Calculated properties

* decomposition of surface-bound RuOF4 to surface-bound RuF4 and O on Ru(0001) with 15.7 coadsorbed Zn atoms per nm², 1.02 nm² cell: optB88-vdW//rev-vdW-DF2 (remark: the same calculation in rev-vdW-DF2 missed its lab check on clean surfaces' barriers; the barrier may be far too high, as the path may not begin at the reactant's lowest pose) transition-state level on the energy profile, with the gas-phase reactant as zero -2.62 eV
* reaction MoO2(acac)2* → MoO2(acac)* + acac* on Mo(110) precovered with 4.6 H per nm², 1.75 nm² cell, acac: acetylacetonate: rev-vdW-DF2 (remark: this method missed its lab check on clean surfaces' barriers; the barrier may be too high, as the path starts above the reactants' lowest state; only an estimate, as no saddle converged; further bonds break past the saddle) transition-state level on the energy profile, with the gas-phase reactant as zero -4.91 eV, TS energy shift, covered minus clean surface, gas-referenced 1.04 eV
* cleavage of CH$_3$OH* into CH$_2$OH* and H* on the (111) face of rhodium predosed with 2.5 Me-amd per square nanometre, 1.57 nm² cell, Me-amd: N,N'-dimethylacetamidinate: r²SCAN+rVV10//rev-vdW-DF2 (remark: the same calculation in rev-vdW-DF2 missed its lab check on clean surfaces' barriers; any barrier to entering the layer is left out; the slab's lower magnetic state isn't used) transition-state level on the energy profile, with the gas-phase reactant as zero -0.06 eV
* reaction ScCp2Cl* → Sc(cyclo[CCHCHCHCH])CpCl* + H* on Al/Sc-terminated Al3Sc(111) precovered with 2.5 (Cp) per nm², 2.03 nm² surface supercell: r²SCAN+rVV10//rev-vdW-DF2 (remark: the same calculation in rev-vdW-DF2 missed its lab check on clean surfaces' barriers; the surface itself rearranges; any barrier to entering the layer is left out) transition-state level on the energy profile, with the gas-phase reactant as zero 0.19 eV
* the reaction HCl* → Cl* + H* on Si-terminated MnP-type RhSi(011) (axes b < a < c) precovered with 8.8 Cl per nm², 1.58 nm² cell: r²SCAN+rVV10//rev-vdW-DF2 (remark: the same calculation in rev-vdW-DF2 missed its lab check on clean surfaces' barriers; the saddle has no imaginary mode on a rigid slab; any barrier to entering the layer is left out) transition-state level on the energy profile, with the gas-phase reactant as zero 0.19 eV
* SiH$_3$N(CH$_3$)$_2$(ads) → SiH$_2$N(CH$_3$)$_2$(ads) + H(ads) on iPr-dad-precovered (0.6 nm⁻²) Co/Si-terminated CoSi(100), 1.56 nm² cell, iPr-dad: 1,4-diisopropyl-1,4-diazabutadiene: r²SCAN+rVV10//rev-vdW-DF2 (remark: the same calculation in rev-vdW-DF2 missed its lab check on clean surfaces' barriers; the slab's lower magnetic state isn't used) transition-state level on the energy profile, with the gas-phase reactant as zero -2.05 eV
* reaction AlH3(N(CH3)3)* → AlH2(N(CH3)3)* + H* on Al/Cu-terminated θ-CuAl2(101): rev-vdW-DF2 (remark: this method missed its lab check; the path may not begin at the reactant's pose; it probably has a faster way to split) transition-state level on the energy profile, with the gas-phase reactant as zero -0.97 eV
* MoF$_6$* → MoF$_5$* + F* over Si-terminated Mo$_3$Si(110) in the presence of 5.9 CH$_3$ per nm², 1.35 nm² surface supercell: RPBE//rev-vdW-DF2 (remark: the layer rearranges into a higher form than its reference, and a lower one may exist; any barrier to entering the layer is left out; DFT didn't follow the whole path) transition-state level on the energy profile, with the gas-phase reactant as zero 1.21 eV
* reaction SiH$_3$N(CH$_3$)$_2$* → SiH$_2$N(CH$_3$)$_2$* + H* on Si-terminated CoSi$_2$(111) precovered with 1.3 iPr-amd per nm², 1.49 nm² cell, iPr-amd: N,N'-diisopropylacetamidinate: RPBE//rev-vdW-DF2 (remark: any barrier to entering the layer is left out) transition-state level on the energy profile, with the gas-phase reactant as zero 2.24 eV
* SiHCl$_3$* → SiCl$_3$* + H* over Si-terminated NiSi$_2$(111) in the presence of 1.7 PF$_3$ per nm², 1.15 nm² surface supercell: RPBE//rev-vdW-DF2 transition-state level on the energy profile, with the gas-phase reactant as zero 0.80 eV, TS energy shift, covered minus clean surface, gas-referenced -0.09 eV
* splitting of surface-bound SiH$_3$CH$_3$ into surface-bound SiH$_2$CH$_3$ and H on the Ni/Si-terminated (111) face of NiSi already carrying 5.2 CH$_3$ adsorbates per square nanometer, 1.16 nm² surface supercell: RPBE//rev-vdW-DF2 (remark: any barrier to entering the layer is left out; DFT didn't follow the whole path) transition-state level on the energy profile, with the gas-phase reactant as zero 1.25 eV
* reaction Ni(iPr-amd)2* → Ni(iPr-amd)* + iPr-amd* on Al/Ni-terminated NiAl(110) precovered with 8.5 H per nm², 1.64 nm² cell, iPr-amd: N,N'-diisopropylacetamidinate: rev-vdW-DF2 (remark: this method missed its lab check on clean surfaces' barriers; the barrier may be far too high, as the path may not begin at the reactant's lowest pose; the surface itself rearranges; any barrier to entering the layer is left out; DFT didn't follow the whole path) transition-state level on the energy profile, with the gas-phase reactant as zero -1.00 eV
* the reaction IrH(CO)4* → Ir(CO)4* + H* on Ir(111) precovered with 7.8 O per nm², 1.03 nm² cell: optB88-vdW//rev-vdW-DF2 (remark: the same calculation in rev-vdW-DF2 missed its lab check on clean surfaces' barriers; the layer rearranges into a higher form than its reference, and a lower one may exist) transition-state level on the energy profile, with the gas-phase reactant as zero -0.96 eV
* Al(CH$_3$)$_2$Cl* → Al(CH$_3$)Cl* + CH$_3$* step on Al-terminated RuAl(100) already holding 1.9 PF$_3$* per nm², 1.07 nm² surface supercell: r²SCAN+rVV10//rev-vdW-DF2 (remark: the same calculation in rev-vdW-DF2 missed its lab check on clean surfaces' barriers; the surface itself rearranges) transition-state level on the energy profile, with the gas-phase reactant as zero -1.33 eV, TS energy shift, covered minus clean surface, gas-referenced -0.57 eV
* surface Al(CH$_3$)$_2$Cl splitting into Al(CH$_3$)Cl and CH$_3$, all adsorbed, on Al/Ir-terminated IrAl(110) precovered with 2.9 PF$_3$ per nm², 1.02 nm² surface supercell: optB88-vdW//rev-vdW-DF2 (remark: the same calculation in rev-vdW-DF2 missed its lab check on clean surfaces' barriers; the saddle has no imaginary mode on a rigid slab) transition-state level on the energy profile, with the gas-phase reactant as zero -1.40 eV
* reaction IrF6* → IrF5* + F* on Si-terminated IrSi(011) (axes b < a < c) precovered with 7.6 CH3 per nm², 1.57 nm² surface supercell: optB88-vdW//rev-vdW-DF2 (remark: the same calculation in rev-vdW-DF2 missed its lab check on clean surfaces' barriers; the layer rearranges into a higher form than its reference, and a lower one may exist; any barrier to entering the layer is left out) transition-state level on the energy profile, with the gas-phase reactant as zero -2.93 eV